Calculated properties

We ran LDA (VWN) on α-Zr (P63/mmc) (remark: doubtful: it includes the strain energy of another functional's geometry) and found that its energy relative to the P6/mmm structure is 20.43 meV/atom.
When Ti (Fm-3m) is calculated with PBE (remark: doubtful: it includes the strain energy of another functional's geometry), the energy relative to the P6/mmm structure is 63.35 meV/atom.
When WS3 (tungsten trisulfide) (P-42_1m) is calculated with PBE, the energy relative to the P6/mmm structure is -183.8 meV/atom.
We ran PET-OMat-S (machine-learned potential) on Nb (Fm-3m) and found that its energy relative to the P6/mmm structure is 96.50 meV/atom.
We ran rev-vdW-DF2 on WO3 (tungsten trioxide) (P4/nmm) and found that its energy relative to the P6/mmm structure is -32.54 meV/atom.
When Mg2Bi (I4/mmm) is calculated with PBE+D3(BJ)+SOC (remark: doubtful: it includes the strain energy of another functional's geometry), the energy relative to the P6/mmm structure is -98.85 meV/atom.
When LaZn3Si2 (P6/mmm) (started as P63/m) is calculated with rev-vdW-DF2 (remark: doubtful: it includes the strain energy of another functional's geometry), the energy relative to the P6/mmm structure is 4.42 meV/atom.
We ran PBEsol on SnSb (F-43m) (remark: doubtful) and found that its energy relative to the P6/mmm structure is 201.4 meV/atom.
We ran r2SCAN on Cd2Bi (P63/mmc) (remark: doubtful: it includes the strain energy of another functional's geometry) and found that its energy relative to the P6/mmm structure is -23.54 meV/atom.